According to EV93, ordered GaP0.5As0.5 (space group #156) has a calculated lowest direct bandgap of 1.316 eV. Measurements on GaP0.5As0.5 (alloy, F-43m) find a smallest direct gap of 2.04 eV (polycrystal, 1e+17 carriers per cm³, 300 K, electroreflectance). According to r2SCAN+SOC, Ta2W3C2N3 (space group P3m1) has a N(E) within ~0.2 eV of EF of 0.205 states/eV per atom.